DFT results

1. Ru2Co3Ni3 (space group P-4m2): PET-OMat-S (machine-learned potential) bulk elastic modulus 172 GPa